Simulation summary

At the r²SCAN+rVV10 level, single hafnium adatom on suspended monolayer MoTe2 (1H polytype) without defects (at the saddle point for penetration through the sheet) (remark: the top is a crossing of two electronic states) shows an absolute out-of-plane displacement from the sheet mid-plane of 3.06 Å, a Hf Bader charge of 1.12 e, a shortest Hf-Te distance of 2.67 Å, a shortest Hf-Mo distance of 2.99 Å and a deformation energy of the sheet of 0.86 eV.
At the r²SCAN+rVV10 level, polar orthorhombic (space group No. 29) ZrO2 with Y on 6.25% of cation sites, compensating V_O on 1.56% and uncompensated V_O on 3.12% of O sites (σ = 0, Zr30Y2O61 SQS (one configuration), homogeneous P reversal through P4_2/nmc) (remark: this method missed its lab check; real films switch at far lower fields) shows an intrinsic coercive field from max. dE/dP along the path, forward switching of 9.6 MV/cm and an ideal coercive field from the steepest point of the switching energy profile, backward of 5.3 MV/cm.
At the r²SCAN level, (111) cleavage through a layer of substitutional W on Cu sites in copper in Fm-3m, cubic (tungsten sheet concentration 4.52/nm², equivalent to 1 in every 4 primitive planar cells, neutral supercell, split at an interlayer distance of 2.06 Å and then relaxed, W on the exposed face) shows a net Bader charge of tungsten of 0.42 e, a minimum W-Cu distance of 2.528 Å, a height of tungsten relative to the outermost substrate atom of 0.07 Å and a magnetic moment on the W atom of 1.35 Bohr magnetons.
At the DD-r²SCAN level, a nickel atom occupying a silicon lattice site (NiSi) in 4H-silicon carbide (hexagonal Si site, spin moment 3 μB in charge state -1 and 2 μB in charge state -2) (remark: such values missed their lab check) shows a reorganization energy in charge state -1, from the optimized geometry of charge state -2 of 0.30 eV, a HR factor, q = -1, starting at the q = -2 geometry of 4.3, an effective phonon energy at charge -1, -1/-2 configuration coordinate of 61 meV, a reorganization energy in charge state -2, from the optimized geometry of charge state -1 of 0.31 eV, a HR factor, q = -2, starting at the q = -1 geometry of 4.3 and an effective phonon energy at charge -2, -1/-2 configuration coordinate of 62 meV.
At the rev-vdW-DF2 level, a single Sb-for-Al substitution in the surface plane of NiAl(110) with mixed Al/Ni termination (remark: this method missed its lab check on pure metals) shows a substitution energy E_sub with SbH3 gas minus 3/2 H2 as the Sb reservoir and solid Al as the Al reservoir of -1.43 eV and a solute segregation energy (zero at the corresponding site 4.2 Å deep, negative where this site is more stable) of -2.07 eV.
At the RPBE//rev-vdW-DF2 level, bond scission in MoO2Cl2* giving MoO2Cl* + Cl* on Si-terminated tetragonal MoSi2(112) after adsorption of an additional 16.9 Si atoms nm⁻² (in-plane cell area 1.24 nm²) (remark: the surface itself rearranges; the layer rearranges into a lower form than its reference; the layer has a lower arrangement that the search missed; counts from the reactant's rearranged layer) shows an activation energy from the adsorbed reactant of 0.28 eV.
According to ωB97M-V//ωB97X-D3(BJ), the gas-phase dissociative ionization e⁻ + BEt2 → BEt + C2H5⁺ + 2 e⁻ (remark: not checked against measurements) has a reaction threshold energy from thermochemistry at 0 K of 11.00 eV.
At the r²SCAN+rVV10 level, the reaction Si-O + NH3 → Si-NH2 + H-O of one molecule with one Si-O bond in SiOₓ (amorphous, x = 1.75, cell formula Si40O70) (at one 1.63 Å bond picked as typical, with the attacked Si bonded to 3 O and 1 Si, and the leaving O to 2 Si at an angle of 144° to the bond, at the transition state) (remark: the glass is a bond-switching model) shows a net Bader charge of the silicon atom under attack of 2.70 e, a q_Bader(leaving O) of -1.50 e, a Bader effective charge of the N atom originating from the molecule of -1.55 e and an AIM charge on the hydrogen atom being transferred of 0.63 e.
According to r²SCAN, Ga on Ge's site at the 90° Shockley partial in Ge in Fd-3m (Burgers vector 1/6⟨112⟩, line along ⟨110⟩, glide plane (111), core structure: glide set, with the double-period reconstruction, one defect per 16.1 Å of line) (remark: this method missed its lab check in Si) has a binding energy to the dislocation (positive = attractive) at a Fermi level 0.02 eV above the VBM of 0.24 eV and a binding energy to the dislocation (positive = attractive) at a Fermi level 0.24 eV above the VBM of 0.24 eV.
According to r²SCAN-D4//ωB97X-D3(BJ), the electron-attachment-induced cleavage of vapor-phase ZrFCl3 into neutral ZrCl3 and the atomic fluorine anion (remark: not checked against measurements) has a reaction threshold energy from thermochemistry at 0 K of 3.24 eV.
At the rev-vdW-DF2 level, adsorbed COOH on the Si-terminated (011) facet of IrSi (axes chosen so that b < a < c) (remark: this method missed its lab check) shows a ΔEf (vs. H2O(g), CH4(g), H2(g)) of 0.76 eV.
According to r²SCAN+rVV10//rev-vdW-DF2, Pt(CH3)2* decomposition to Pt(CH3)* + CH3* on an Si-terminated PtSi(011) slab with axes labelled so that b < a < c (remark: the same calculation in rev-vdW-DF2 missed its lab check; a pose with a barely broken bond is lower; the barrier may be too low, as DFT didn't follow the whole path; an earlier saddle may be higher; the top lies below the separated reactants or products) has an activation energy from the adsorbed reactant of -0.07 eV.
According to ωB97X-D3(BJ), gaseous AlCpCl (name: chloro(cyclopentadienyl)aluminium) has a ZPVE of 2.339 eV.
At the LDA on r²SCAN+rVV10 geometries level, a free-standing (0001) film of 6 cation layers cut from wurtzite (P63mc) ZnO (2×2 cell, with 2 × (NH2⁻ added on the positive face and H⁺ added on the negative face) per 36 Å² cell) (remark: not checked against measurements; sensitive to the arrangement of H) shows a vacuum level of the positively polarized surface relative to the negatively polarized surface of -0.25 eV.
According to RPBE, regular Al-O bonding site near the all-amorphous interface of Al2O3 on In3GaZn2O8 (2.8 Å into the amorphous Al2O3 from interface 2, total charge 0, reaction: among the atoms of Al-O + HF, a step that breaks O-Al, Al-O, Al-O and O-H and forms Al-O, Al-O and O-H) (remark: one path at one site in one model; a more direct path may be much lower; an end point may not be fully relaxed; more than one step, with one saddle converged; not checked against measurements) has a transition-state energy relative to the isolated neutral site and gas-phase HF of 1.12 eV.
At the r²SCAN+rVV10 level, the reaction PH3(g) + Cl* → PH2* + HCl(g) (exchange with a surface group; the two bonds swap partners) at a surface Si atom that is rebonded to a step on chlorine-covered silicon (001)-2×1 surface containing rebonded SB steps (A = 4.73 nm² per surface cell) (remark: not checked against measurements; includes a rearrangement after desorption) shows a desorption energy of the gas-phase product of -0.07 eV.